GGA-PBEsol predicts that interstitial Si in beta-Ga2O3 in C2/m (charge +4) has a shortest Si–O interatomic distance of 1.63 Å and a d(Si–O) for the 2nd–4th nearest O atoms of 1.67 Å.
HSE06 hybrid DFT predicts that substitutional carbon adjacent to substitutional sulfur in diamond-cubic Ge (at the measured lattice, charge +1, spin 1/2, about C3v symmetry, nucleus: Ge with 4 Ge at 2.44 to 2.50 Å, 3.9 Å from the atom with the most spin, mean of 6 alike) has a ∫(ρ↑ − ρ↓) dV over the atom's Voronoi cell of 0.008 electrons, a s-orbital spin population in the atom's PAW sphere of 0.001 electrons and a p contribution to the site's PAW-sphere spin magnetisation of 0.004 electrons.
r2SCAN+rVV10 predicts that an isolated Nb adatom on TiN(111) with F adsorbed at full coverage on the would-be N sites of the next layer (with any surface reaction taken into account) (remark: this method missed its lab check; it reacts with the surface, and a lower structure may well be missing; an idealized termination) has an energy gain on adsorption of an isolated atom, E(slab) + E(free atom) − E(adatom/slab) of 2.60 eV.
LAK ΔSCF on r2SCAN geometries predicts that a Hf atom (bonded to 6 O at 2.00 to 2.30 Å; bonded to the added O; 2.7 Å into the amorphous HfO2 from the electrode's outer plane) at interstitial O (1.8 Å into the amorphous HfO2 from the electrode's outer plane) in a stack of Ti3AlC(001)/amorphous HfO2/Ti3AlC(001) (remark: atoms' shifts narrowly missed their lab check; one small model of the interface; the stack's own moments are left out; without the defect, a final state screened by an electron from the metal, up to 1 eV under the poorly screened one; a final state screened by an electron from the metal, up to 1 eV under the poorly screened one; the frozen core made Hf's shifts 21% too large in test molecules) has a Hf 4f chemical shift relative to the same atom in the absence of the defect of 0.51 eV.
r2SCAN meta-GGA predicts that a free-standing 1.1 nm thick (111) film of OsSi in Pm-3m (13 atomic layers, both faces Si-terminated) has a separation of atomic planes 1 and 2 from the top after relaxation of 0.858 Å, a separation of atomic planes 2 and 3 from the top after relaxation of 0.648 Å and a separation of atomic planes 3 and 4 from the top after relaxation of 1.009 Å.
r2SCAN+rVV10 predicts that the band of the Si-O stretch of OH bonded to Si (mixed with the motion of the slab's own bonds; the lower in wavenumber of 2 such; 4 modes per cell) at the reacting site before the step O-H* + SiMe3(NEt2) → O-SiMe2(NEt2)* + CH4 on amorphous SiO2 surface model (OH coverage = 4.1 nm⁻²) (cell area 1.5 nm²) (remark: one small patch, and a learned potential made the glass) has a mean length of the bonds involved in the stretch of 1.621 Å, a Cartesian harmonic force constant k coupling the two atoms along their bond of 27.8 eV/Å² and a portion of the band attributable to the stated motion of 73 %.
r2SCAN ΔSCF on r2SCAN+rVV10 geometries predicts that a C atom (in C2H3O2; bonded to 2 O and C) of reacted acetic acid (split into C2H3O2 (on Si) and H (on N)) on amorphous Si3N4 with 4.3 F and 4.3 NH per nm² (coverage 0.86 per nm²) (remark: not checked against measurements; one small patch, and a learned potential made the glass; the surface is metastable, as it has a lower form; other products may be lower; less sure, as electrons probably drifted into a level that the hole pulls down) has a C 1s core-level shift with respect to C bound to 2 O and another C in gaseous AcOH of -1.26 eV and a C 1s final-state shift vs. C with 2 O and one C as nearest neighbors in AcOH vapor of -1.73 eV.
PBEsol on r2SCAN+rVV10 geometries predicts that a Pca2_1 Hf0.5Zr0.5O2(001) ferroelectric capacitor with RuAl(110) top and bottom electrodes in short circuit (8 cation planes thick, ordered alloy, CsCl-type RuAl strained to fit the film, abrupt single-domain model, polarization counted from cubic fluorite, with 1/2 O removed and 1/2 N added for each outermost cation at its top interface, polarized away from the top interface) (remark: not checked against measurements) has a top-interface n-type SBH change from its stoichiometric value of 0.02 eV.
PBEsol (partly with r2SCAN force constants) + T-matrix and Boltzmann transport predicts that molybdenum replacing aluminum in wurtzite AlN (defect conc. 1E20/cm3, q = -1, 4 unpaired e⁻, excl. free-carrier scattering) (remark: the same calculation in r2SCAN missed its lab check on dopants that give free carriers; the defect's scattering is probably a little low; leaves out scattering by the defect's spin or reorientation; rough, as an atom is too loosely held to be harmonic; rough, as its distortion may be an artifact of one k-point) has a 300 K lattice thermal conductivity k⊥c of 93.1 W/m-K and a lattice thermal conductivity along the c axis at 300 K of 101 W/m-K.
HSE06 hybrid DFT predicts that a V_O carrying 2 extra H atoms near the SiO2/GaN(1-100) heterointerface (depth in a-SiO2 = 0.7 Å, relative to interface 1) (remark: one site in one model; includes a wider rearrangement of the stack; not checked against measurements) has a binding energy (positive if bound) relative to 2 separate atoms of interstitial H 4.6 Å into the amorphous SiO2 (Fermi level at the VBM of GaN) of -1.45 eV and a binding energy (positive if bound) relative to 2 separate atoms of interstitial H 4.6 Å into the amorphous SiO2 (Fermi level at mid-gap of GaN) of 0.07 eV.
G0W0@ωB97X-D3(BJ)//ωB97X-D3(BJ) gives gaseous Hnacnac (name: N,N'-dimethyl-2,4-pentanediimine (enamine)) a binding energy of the occupied level numbered 7 from the HOMO, degenerate sets counted once of 13.6 eV, a binding energy of the occupied level numbered 8 from the HOMO, degenerate sets counted once of 13.9 eV, a binding energy of the occupied level numbered 9 from the HOMO, degenerate sets counted once of 14.3 eV, a binding energy of the occupied level numbered 10 from the HOMO, degenerate sets counted once of 14.5 eV, a binding energy of the occupied level numbered 11 from the HOMO, degenerate sets counted once of 14.7 eV and a binding energy of the occupied level numbered 12 from the HOMO, degenerate sets counted once of 15.0 eV.
PBEsol molecular dynamics gives one impact of a neutral 8 eV He atom on clean W(100) surface (incidence along the surface normal, lateral distance 1.87 Å to an W atom at the top and 0.60 Å to an W atom 1.5 Å below the top, slab temperature 0 K) (remark: not checked against measurements; the slab relaxed to another structure in this functional; one trajectory, not a mean) a final translational energy E_f of scattered He of 6.85 eV and a ratio of outgoing to incoming kinetic energy for scattered helium of 85.7 %.
HSE06 on r2SCAN geometries predicts that an O atom (bonded to 1 In and 2 Ga; 2.91 Å from the defect) at an O vacancy holding one H (charge +1; as H on metal; the missing O was bonded to 2 Ga and 1 Zn; nearest metals Ga at 1.8 Å, Ga at 1.9 Å, Zn at 2.2 Å, Ga at 2.9 Å and Zn at 3.4 Å) in amorphous In-Ga-Zn-O (In:Ga:Zn = 1:3:2) (remark: such values missed their lab check; a learned potential made the glass) has a ¹⁷O NMR quadrupolar coupling parameter C_Q of 4.86 MHz.
r2SCAN+rVV10 predicts that a ferroelectric Pca2_1 Hf0.5Zr0.5O2(001) film sandwiched between Nb(110) electrodes under short-circuit conditions (8 cation planes thick, ordered alloy, bcc Nb strained to fit the film, abrupt single-domain model, polarization counted from cubic fluorite, polarized from bottom to top, with one O moved from the film's outermost layer into the electrode at the top interface, one per 79 Å², neutral cell, planes counted from the interface that the polarization points away from) (remark: not checked against measurements) has a mean Bader charge per cation in cation plane 1 of 2.35 e, a mean Bader charge per cation in cation plane 2 of 2.67 e, a mean Bader charge per cation in cation plane 3 of 2.67 e, a mean Bader charge per cation in cation plane 4 of 2.67 e, a mean Bader charge per cation in cation plane 5 of 2.67 e and a mean Bader charge per cation in cation plane 6 of 2.67 e.
HSE06 on r2SCAN geometries predicts that Bi on As's site at the perfect screw dislocation in GaAs in F-43m (Burgers vector 1/2⟨110⟩, line along ⟨110⟩, core structure: glide set, reconstructed with a double period, one defect per 16.0 Å of line) (remark: the same calculation in r2SCAN missed its lab check in Si) has a binding energy to the dislocation in charge state 0 (positive = attractive) of 0.51 eV.
LDA on r2SCAN+rVV10 geometries gives a vacancy of O at the 180° domain wall on (010) in polar orthorhombic (Pca21) Hf0.5Zr0.5O2 (with the tetragonal pattern kept and the polar layers in register, cations ordered in planes that alternate along c, at -2% biaxial strain across the polar axis, charge 0, defect at (0.25, 0.75, 0.25) of the non-polar parent's cell, 3-fold O site, one defect per 53 Å² of wall, wall moving with oxygen staying in its cation tetrahedron) (remark: not checked against measurements) an overall migration barrier of the domain wall past the defect in the easier direction of 0.267 eV and an overall migration barrier of the domain wall past the defect in the harder direction of 0.269 eV.
PW6B95-D3(BJ)//ωB97X-D3(BJ) predicts that the product complex of the gas-phase protolysis Ni(CH2CHCH2)Cp + CH3CH2OH → Ni(CH3CH2O)Cp + CH3CHCH2 (singlet) (remark: not checked against measurements) has an enthalpy at 298 K with respect to the infinitely separated reactants of -0.7 kJ mol⁻¹.
r2SCAN meta-GGA gives platinum replacing magnesium in MgZn7Se8 in F-43m, No. 216 (chemically ordered alloy) (remark: this charge state isn't settled) a nearest-neighbour Pt–Se distance, charge state +2 of 2.45 Å, an off-center displacement of Pt (charge state +2) of 0.05 Å, a nearest-neighbour Pt–Se distance, charge state +1 of 2.47 Å and an off-center displacement of Pt (charge state +1) of 0.03 Å.
r2SCAN meta-GGA predicts that wurtzite GaN co-doped with Sr (4.17% of cation sites) and Ti (4.17% of cation sites) (stress-free, single Ga44Sr2Ti2N48 special quasirandom structure, collective polarization reversal through the hexagonal-BN-like intermediate) (remark: the same calculation in r2SCAN+rVV10 missed its lab check; real films switch at far lower fields) has a forward-switching intrinsic Ec, from the steepest gradient of the energy–polarization path of 37.4 MV/cm and a homogeneous-switching coercive field from the path's steepest slope, backward of 37.7 MV/cm.
r2SCAN+rVV10 predicts that one H2O molecule in a-Hf2Si2O5N2 (static geometry at the minimum-energy site of one simulation cell, centre 2.45 Å from the closest atom of the guest-free glass, closest contact H···O = 1.98 Å) (remark: a learned potential made the glass; for the intact gas, which may also react with the glass) has a total Bader charge of the molecule of 0.03 e, a maximum intramolecular bond distance of 0.978 Å, a maximum displacement magnitude among the glass matrix atoms of 0.31 Å and an E_strain (glass) of 0.36 eV.
HSE06 hybrid DFT gives an interfacial Ge dangling bond (Si₂Ge back-bonds) at SiO2 on unstrained Si0.5Ge0.5(001) (0.5 Å into the Si0.5Ge0.5 from interface 2, total charge +1, reaction: Ge-H + H in a bond of the channel → bare Ge + H2) (remark: one path at one site in one model; the reactants have a lower arrangement; this method missed its lab check) a forward barrier height of 1.39 eV and a reaction energy, ΔE of 0.69 eV.
r2SCAN meta-GGA predicts that an oxygen-site vacancy adjacent to hydrogen in an interstitial position in HfZrO4 in Pc, No. 7 (O site, CN = 1 Hf + 2 Zr, ⟨d⟩ = 2.11 Å, M = 0 μB (q = -1) and 1 μB (q = -2), metastable geometry for q = -1) (remark: this method missed its lab check) has a (2−/−) double acceptor level above the valence band of 4.22 eV and a (2−/−) double acceptor level below the conduction band of 0.24 eV.
r2SCAN+rVV10 on rescaled r2SCAN geometries gives I trapped at a vacancy of Ni in NiSi in Pnma (remark: not checked against measurements; the lowest interstitial has a host atom off its site, which may take a high barrier to reach; the small cell strains the interstitial, raising its energy) a base-10 logarithm of the number of vacancies per host atom needed to bind half of the iodine atoms at 100 °C of -30.9, a base-10 logarithm of the number of vacancies per host atom needed to bind half of the iodine atoms at 400 °C of -17.2 and a base-10 logarithm of the number of vacancies per host atom needed to bind half of the iodine atoms at 800 °C of -10.9.
r2SCAN meta-GGA gives the 21 O atoms (those within 4 Å of the defect) at an O vacancy with one H 4.1 Å away (charge +1; as H on metal; the missing O was bonded to 3 Ga; the metals nearest to the vacant site are Ga at 2.2 Å, Ga at 2.6 Å, Ga at 2.9 Å, Ga at 3.1 Å and Ga at 3.1 Å) in amorphous oxide of In and Ga in the atomic ratio 1:5 (remark: not checked against measurements; a learned potential made the glass; without the cell's charged background, about 0.2 eV higher per unit of positive charge) a site-averaged initial-state O 1s CLBE shift relative to the same sites without the defect of -0.04 eV.